First-principles data

Compound & System & Method & Remark & Isotropic ²⁹Si hyperfine parameter A_iso [MHz] & Axial component b of the ²⁹Si hyperfine tensor (A∥ = a + 2b) [MHz] \\
\hline
4H-silicon carbide & (Be_{Si} + Ti_{Si}) complex, 4H polytype, charge 0, spin 1, on the hexagonal site of Si and the quasi-cubic site of Si, about Cs symmetry, nucleus: Si with 4 C at 1.87 to 1.90 Å, 1.87 Å from the atom with the most spin, mean of 2 alike & hybrid DFT (HSE06) & rough, as it's sensitive to the k-mesh; the isotropic part lacks core polarization & 12.6 & -1.31 \\
diamond cubic silicon & (In_{Si} + Pt_{Si}) complex, charge 0, spin 1/2, about Cs symmetry, nucleus: Si with 1 Pt at 2.32 Å and 3 Si at 2.34 to 2.39 Å, 4.02 Å from the atom with the most spin, mean of 2 alike & r²SCAN on HSE06 geometries & the isotropic part lacks core polarization & -17.9 & -6.29 \\